Calculated properties

At the r2SCAN+U level, Fe2O5Rb4 (C2/c) shows a phonon cut-off frequency ν_max of 765 cm^-1, a highest zone-center longitudinal optical phonon frequency of 759 cm^-1, an arithmetic mean of the phonon frequencies of 237 cm^-1, a Debye temperature from the mean phonon frequency of 454 K, a widest phononic band gap of 58 cm^-1 and a vibrational zero-point energy of 44.0 meV/atom. According to DFT-r2SCAN, half-Heusler HfCoBi (F-43m) (at 600 K) has a lattice heat conductivity of 10 W/(m K), an isotopically pure lattice thermal conductivity of 10 W/(m K), a κph with boundary scattering for 100 nm grains of 7.3 W/(m K), a lattice contribution to the thermal diffusivity of 4.7 mm²/s, an isochoric heat capacity Cv of 2.11 MJ/(m³ K) and a specific-heat-weighted anharmonic phonon linewidth in percent of frequency of 1.3. According to DFT-r2SCAN, BaCuO7Te2 (Ama2) has a phonon cut-off frequency ν_max of 785 cm^-1, a highest zone-center longitudinal optical phonon frequency of 785 cm^-1, an arithmetic mean of the phonon frequencies of 343 cm^-1, a Debye temperature from the mean phonon frequency of 659 K, a widest phononic band gap of 13 cm^-1 and a vibrational zero-point energy of 63.8 meV/atom. At the r2SCAN with spin–orbit coupling level, hole carriers in Al2Se6Zn3 (R3) shows a maximum S²σ/τ at 300 K of 7.9 ×10¹⁰ W/(m K² s), a maximum S²σ/τ at 600 K of 21 ×10¹⁰ W/(m K² s) and a maximum S²σ/τ at 900 K of 33 ×10¹⁰ W/(m K² s). At the DFT-r2SCAN level, stannite copper cadmium tin sulfide (I-42m) shows a mean phonon frequency ⟨ω⟩ for Cu atoms of 108 cm^-1, a mean phonon frequency ⟨ω⟩ for Cd atoms of 97 cm^-1, a mean phonon frequency ⟨ω⟩ for Sn atoms of 141 cm^-1 and a mean phonon frequency ⟨ω⟩ for S atoms of 258 cm^-1. At the r2SCAN+U level, CoO6Rh2Ti (R3) (remark: without LO-TO splitting) shows a highest optical phonon frequency at Γ of 656 cm^-1. According to r2SCAN+rVV10, Ba6Br3IrP2 (C2/m) (300 K) has a median heat-carrier MFP of 19 nm, a κ-weighted median phonon speed of 1.4 km/s and a median phonon lifetime (heat-carrying modes) of 13 ps. According to DFT-r2SCAN, CsIO4 (cesium periodate) (Pnma) has a lattice vibrational free energy at 50 K of 54 meV/atom, a lattice vibrational free energy at 100 K of 48 meV/atom, a lattice vibrational free energy at 200 K of 26 meV/atom, a lattice vibrational free energy at 298 K of -5 meV/atom, a lattice vibrational free energy at 600 K of -137 meV/atom and a lattice vibrational free energy at 1000 K of -368 meV/atom. According to r2SCAN with spin–orbit coupling, electrons in Ag3AsS4 (P-43n) (remark: The undoped crystal's own electrons and holes change the coefficient by 10 μV/K or more up to 10¹⁸ per cm³ at 900 K, and the second set's often at heavier doping and lower temperature too. Those values hang on the gap, and on giving electrons and holes the same relaxation time. r2SCAN usually makes a gap too narrow. HSE06 gives these bands a gap of 1.38 eV) has a Seebeck coefficient at 300 K and a carrier concentration of 1e+18 cm⁻³ of -305 μV/K, a Seebeck coefficient at 300 K and a carrier concentration of 1e+19 cm⁻³ of -130 μV/K and a Seebeck coefficient at 300 K and a carrier concentration of 1e+20 cm⁻³ of -36 μV/K. At the DFT-r2SCAN level, CaO5Ti2 (Pbam) (600 K) shows a lattice heat conductivity of 2.3 W/(m K), an isotopically pure lattice thermal conductivity of 2.3 W/(m K), a κph with boundary scattering for 100 nm grains of 2.1 W/(m K), a lattice contribution to the thermal diffusivity of 0.70 mm²/s, an isochoric heat capacity Cv of 3.24 MJ/(m³ K) and a specific-heat-weighted anharmonic phonon linewidth in percent of frequency of 7.6. According to DFT-r2SCAN, Ca2CuF2O2 (I4/mmm) has a single-axis rms displacement u_rms (Ca, 0 K) of 0.047 Å, a single-axis rms displacement u_rms (Cu, 0 K) of 0.038 Å, a single-axis rms displacement u_rms (O, 0 K) of 0.060 Å and a single-axis rms displacement u_rms (F, 0 K) of 0.061 Å. At the r2SCAN+rVV10 and r2SCAN level, Ag2IF·H2O (P21) shows a maximum e33 over all directions of 0.23 C m⁻², a maximum longitudinal piezoelectric coefficient d33* of 4.2 pC/N, a maximum shear piezoelectric coefficient d of 8.5 pC/N, an absolute value of the hydrostatic piezoelectric charge coefficient of 2.8 pC/N, a largest longitudinal open-circuit electric field per unit uniaxial stress of 49.9 mV m/N and a maximum thickness-mode electromechanical coupling coefficient k_t² of 0.8 %.